First-principles data

crystal, system, functional, remark, result
amorphous indium-zinc oxide (1:2 In:Zn), "Zn atom (bonded to 4 O at 1.91 to 2.03 Å), undefected host, quenched structure no. 5", LAK on r2SCAN geometries, such values missed their lab check; a learned potential made the glass, ⁶⁷Zn quadrupolar coupling constant C_Q -19.0 MHz
"Ge(100)-p(2×2) (clean, buckled dimers)", "C atom (in C8H13Pt; bonded to 3 H and C) of reacted Pt(MeCp)Me3 (split into C8H13Pt (on Ge) and CH3 (on Ge)), adsorbed at an areal density of 0.78/nm²", PBEsol ΔSCF on r2SCAN+rVV10 geometries, not checked against measurements; other products may be lower, core-level C 1s binding-energy shift (relative to C bonded to 3 H and C in gaseous Pt(MeCp)Me3) -0.52 eV
"single Co atom on S-deficient freestanding monolayer 1T-PtS2, with a closest pair of S atoms removed from the top and bottom surfaces", -, HSE06+rVV10 on r2SCAN+rVV10 geometries, the same calculation in r2SCAN+rVV10 missed its lab check; the empty opening is metastable, energy of the penetration transition state referenced to the adatom on the pristine sheet -1.61 eV
"F-transfer step from adsorbed PFO to the Co(0001) surface, PFO* → PO* + F*", -, harmonic transition-state theory on rev-vdW-DF2, this method missed its lab check on barriers, "log10 of the forward rate coefficient in s⁻¹ at 200 °C 5.6; log10 of the forward rate coefficient in s⁻¹ at 300 °C 7.0; log10 of the forward rate coefficient in s⁻¹ at 400 °C 8.0; lg(k_rev/s⁻¹) at 300 °C, site-normalised, unit coverages 6.0"
B4 zinc oxide, "osmium-for-zinc substitution (Os_{Zn}), charge +3, spin 1/2, about Cs symmetry, nucleus: Zn with 3 O at 1.89 to 1.97 Å, 3.11 Å from the atom with the most spin", HSE06 hybrid DFT, the isotropic part lacks core polarization, ⁶⁷Zn isotropic hyperfine interaction A_iso 13.1 MHz; axial hyperfine parameter b(⁶⁷Zn) (where A∥ = a + 2b) 0.56 MHz
"germanium dangling bond with two Si back-bonds and one Ge back-bond near the SiO2/Si0.5Ge0.5(001) interface, Si0.5Ge0.5 relaxed", "0.9 Å into the Si0.5Ge0.5 from interface 1, total charge 0, reaction: Ge• + HCl → Ge-Cl + H", r2SCAN+rVV10, "one path at one site in one model; the released atom ends up bonded, not free; an end point may not be fully relaxed; the path dips below its end; the products have a lower arrangement; not checked against measurements", "final-state energy on the reaction path, measured from the unreacted neutral dangling bond and isolated HCl 0.19 eV"
"AlN(10-10) fully covered with Al-OH and N-H groups (one OH per top Al, one H per top N)", "Al atom (bonded to 2 C and Cl, and to O of the surface) of intact adsorbed AlMe2Cl, adsorbed at an areal density of 1.08/nm²", HSE06 ΔSCF on r2SCAN+rVV10 geometries, "its lab check passed, but had no case like this; the surface is metastable, as it has a lower form", Al 2p3/2 core-level shift with respect to the substrate line -0.41 eV
amorphous 2:1:1 indium-gallium-zinc oxide, "O atom (neighbours Ga at 1.88 Å (which has 4 O), Ga at 2.01 Å (4 O), Zn at 2.07 Å (4 O), In at 2.24 Å (5 O); 2.52 Å from the defect) at an O vacancy (charge +2; the missing O was bonded to 2 Ga and 1 Zn; nearest metals Ga at 1.8 Å, Zn at 1.9 Å, Ga at 2.7 Å, Ga at 2.7 Å and Ga at 3.4 Å)", r2SCAN with a full core hole, such values missed their lab check; a learned potential made the glass, chemical shift of the O K absorption edge onset vs. the same atom with the defect absent 0.51 eV; O K-edge absorption centroid shift relative to the same atom without the defect -0.43 eV
"NiAl (CsCl prototype), Σ5 (210)[001] symmetric tilt GB, P on Al site", area per solute atom of 0.73 nm², r2SCAN meta-GGA, not checked against measurements; the host has moments that may be an artifact, "Rice-Wang embrittlement energy per solute atom, signed negative for embrittlers and positive for cohesion enhancers, solute at its lowest-energy site on either fracture surface -1.01 eV; change in ideal work of separation per area, solute in its most stable free-surface site on either side -0.22 J/m^2; surface segregation energy from a substitutional site in bulk NiAl, solute at its most stable site on either fracture surface (negative if bound) -2.07 eV"
hexagonal gallium nitride, "calcium–cadmium defect pair (Ca_{Ga}–Cd_{Ga}), charge +1, spin 3/2, about C1 symmetry, nucleus: Ca with 4 N at 2.19 to 2.26 Å, part of the defect, 2.26 Å from the atom with the most spin", r2SCAN on HSE06 geometries, a state with opposed spins is lower; the ground state is unsure; the isotropic part lacks core polarization, ⁴³Ca Fermi-contact hyperfine constant -2.32 MHz; anisotropic ⁴³Ca hyperfine constant b (A∥ = a + 2b) -1.81 MHz
HCHO* → HCO* + H* on Ru(0001) precovered with 5.9 Cl/nm², slab area 1.02 × 10⁻¹⁴ cm² per cell, RPBE//rev-vdW-DF2, any barrier to entering the layer is left out, TS energy vs. gas-phase reactant 0.20 eV
"initially bare hexagonal La2O3(0001), after replacing 3.3 O per nm² by 2 Br each", "removal of one surface atom as LaBr3(g), 1.20 nm² cell", rev-vdW-DF2//r2SCAN+rVV10, "not checked against measurements; a rebuilt layer, which a real surface needn't reach; an upper bound", "ΔE_removal at the most favorable site found, with any ligands drawn from the surface 5.87 eV"
"initially bare α-MoO3(010), after replacing 0.8 O per nm² by S", 1.29 nm² cell, HSE06//r2SCAN+rVV10, the slab may be too thin, "VBM of the upper half of the slab vs. vacuum -8.80 eV; lowest empty level of the top half of the slab, measured from vacuum -6.11 eV"
amorphous 3:2:1 indium-gallium-zinc oxide, "Zn atom (bonded to 4 O; 3.68 Å from the defect) at interstitial H (charge -1; as a hydroxyl; nearest metals In at 2.6 Å, Ga at 2.6 Å, In at 2.6 Å, In at 2.6 Å and Ga at 2.9 Å)", HSE06 on r2SCAN geometries, "such values missed their lab check; a learned potential made the glass; it may ionize in a larger cell; metals trap two of the electrons, and in HSE06 such forms are almost never as stable as charge +1", ⁶⁷Zn quadrupolar coupling constant C_Q 18.7 MHz
amorphous Ga-Zn oxide (Ga:Zn = 2:1), "O atom (neighbours Ga at 1.90 Å (which has 4 O), Ga at 1.91 Å (4 O), Ga at 1.93 Å (4 O); 2.78 Å from the defect) at an O vacancy (charge 0; the missing O was bonded to 2 Ga and 1 Zn; nearest metals Ga at 1.7 Å, Zn at 1.7 Å, Ga at 2.4 Å, Ga at 3.2 Å and Ga at 3.5 Å)", r2SCAN meta-GGA, such values missed their lab check; a learned potential made the glass, ¹⁷O QCC (C_Q) 6.20 MHz; electric field gradient asymmetry parameter 0.16
clean (0001) surface of β-Si3N4, "B atom (bonded to 4 H and B; 2.9 Å above the adsorbate-free surface's top heavy atom) of intact adsorbed B2H6, adsorbed at an areal density of 0.67/nm²", r2SCAN on r2SCAN+rVV10 geometries, "the surface is metastable, as it has a lower form; at best metastable, as a reacted form is lower", "initial-state Bader charge of B (no core hole) 1.81 e; final-state partial charge on B from Bader analysis, including the charge of the core hole -0.14 e; adsorbate Bader electron gain in the core-hole state (overstates charge transfer) 0.28"